Calculated properties

Calculations on monoclinic C2H10MgN8O4 (P2_1/c) with r2SCAN+rVV10 yield an electrons per atom (filled shells, C 2p) of 2.6, a band centre from the valence band top (filled shells, C 2p) of -4.33 eV, an electrons per atom (filled shells, O 2p) of 5.1, a band centre from the valence band top (filled shells, O 2p) of -3.06 eV, an electrons per atom (filled shells, N 2p) of 3.4 and a band centre from the valence band top (filled shells, N 2p) of -3.00 eV.
Calculations on monoclinic NpYNa2O6 (P2_1/c) with r2SCAN yield a volume of 13.6 Å³/atom.